First-principles data

Crystal  Space group  System  Theory  Result
Hf2TiO6  Immm, no. 71  in the unit cell of Hf2ZrO6  r2SCAN meta-GGA  mean NN distance 2.163 Å; average Ti-site bond length (8 nearest neighbors) 2.159 Å
Ge5Si2C3  R3m  +1.2% shear strain between [0001] and [11-20]  DFT (PBE)  mean NN distance 2.067 Å; shortest Si–X distance (X in the first shell) 1.891 Å; longest Si–X distance (X = first-shell neighbor) 2.073 Å
AlIn2Ga3As6  Cm  +1.2% shear strain between [001] and [010]  DFT (PBEsol)  mean NN distance 2.475 Å; shortest As–X distance (X in the first shell) 2.423 Å; longest As–X distance (X = first-shell neighbor) 2.618 Å
monoclinic cobalt monogermanide  C2/m, no. 12  (001)-plane biaxial strain: +4.5%, cell clamped out of plane  DFT (PBE)  mean NN distance 2.453 Å; shortest Ge–X distance (X in the first shell) 2.446 Å; longest Ge–X distance (X = first-shell neighbor) 2.671 Å